{"formula": "SiO2 on 4H-SiC(1-100)", "case": "Si atom (bonded to 1 F at 1.59 Å and 3 C at 1.84 to 1.89 Å; bonded to the added F; 0.4 Å into the 4H-SiC from the interface) at a Si dangling bond (backed by three C) with added F (charge 0; 0.3 Å into the amorphous SiO2 from the interface) in a stack", "xc": "PBEsol ΔSCF on HSE06 geometries", "remark": "atoms' shifts narrowly missed their lab check; one small model of the interface; the frozen core made Si's shifts 12% too large in test molecules", "Si 2p core-level shift (CLS) referenced to the average binding energy inside the 4H-SiC with the defect absent [eV]": 0.59, "Si 2p ΔBE (initial-state part, ref. mean BE inside 4H-SiC without the defect) [eV]": 0.17, "final-state contribution to the Si 2p core-level shift relative to the mean line inside defect-free 4H-SiC [eV]": 0.42}